Compound & Symmetry & System & Method & Remark & ²⁷Al quadrupolar coupling constant [MHz] & Spin density integrated over the atom's Voronoi cell [electrons] \\
\hline
AlN (aluminium nitride) & - & defect pair of a substitutional Li impurity at the Al site and a vacant N site, charge 0, spin 1/2, about Cs symmetry, nucleus: Al with 3 N at 1.84 to 1.85 Å, with the most spin, mean of 2 alike & DD-PBE0 on HSE06 geometries & - & 21.4 & 0.237 \\
alpha-Al2O3 & R-3c & Si on Al's site next to Si on Al's site, charge -1, spin 1/2, about C3 symmetry, nucleus: Al with 6 O at 1.89 to 1.97 Å, 2.85 Å from the atom with the most spin & r2SCAN on HSE06 geometries & this charge is never the stable one & 1.04 & 0.045 \\